Calculated properties

crystal; symmetry; system; method; result
MgSnVO3F3; #14; -; r2SCAN meta-GGA; compression modulus 148 GPa
Zr-Ti compound ZrTi2; #191; (11-21) surface; r2SCAN meta-GGA; WF 3.39 eV